First-principles data

## Bi(0001) deposited on CrB-type NbB(010)
r²SCAN+rVV10 results
work of separation: 1.76 J/m²
work of adhesion (at most twice the metal's surface energy): 0.62 J/m²
contact angle: 0 degrees
spacing: 2.28 Å

## CaZrO3(100) on top of La2Zr2O7(110)
r²SCAN+rVV10 results
work of separation: 1.06 J/m²
shortest distance across: 2.15 Å
interface dipole: 0.31 eV

## TiS3(10-1)/ZrSe3(001) junction
r²SCAN+rVV10 with HSE06 band edges results
valence offset (film less substrate): 0.17 eV
conduction offset (film less substrate): 0.31 eV

## P6/mmm SrAg5(10-10) on R-3m MgCN2(11-20)
r²SCAN+rVV10 results
shortest distance across: 2.60 Å
interface dipole: 0.31 eV